Simulation summary

| Formula | Symmetry | Case | Functional | Remark | Result |
|---|---|---|---|---|---|
| Ta2W3 | R-3m | - | r2SCAN+rVV10 | - | electronic DOS in a window of about ±0.2 eV centered on the Fermi energy 0.532 states/eV per atom |
| WRu$_2$Ga | P4/mmm | - | vdW-DF3-opt1 | - | electronic DOS in a window of about ±0.2 eV centered on the Fermi energy 0.615 states/eV per atom; average Fermi velocity 4.794 10⁵ m/s |
| Fe$_2$YO | Imma | - | DFT-PBEsol | - | electronic DOS in a window of about ±0.2 eV centered on the Fermi energy 0.565 states/eV per atom; near-E$_F$ spin polarization -44.60 %; maximum site-projected spin moment 0.993 Bohr magnetons |
| PtCo$_2$PdNi$_4$ | Pmmm | uniaxial strain ∥ [100]: +0.5% | MS-PBEl | doubtful: the cells may be in different spin or electronic states, so their differences needn't come from the stated change | electronic DOS in a window of about ±0.2 eV centered on the Fermi energy 0.926 states/eV per atom; near-E$_F$ spin polarization -69.38 %; maximum site-projected spin moment 2.040 Bohr magnetons |
| Cu4Si | I4/m | -0.5% uniaxial strain along [110] | DFT-r2SCAN | - | electronic DOS in a window of about ±0.2 eV centered on the Fermi energy 0.246 states/eV per atom |
| LaAgZn2 | Fm-3m | - | WC | - | electronic DOS in a window of about ±0.2 eV centered on the Fermi energy 0.441 states/eV per atom; average Fermi velocity 4.681 10⁵ m/s |
| GeMoSe$_3$Te | Pm | keeping the SnMoSe$_3$Te lattice | r2SCAN+rVV10 | - | electronic DOS in a window of about ±0.2 eV centered on the Fermi energy 0.392 states/eV per atom |
| ZnBiP | P3m1 | - | TM | - | electronic DOS in a window of about ±0.2 eV centered on the Fermi energy 0.368 states/eV per atom; average Fermi velocity 8.224 10⁵ m/s |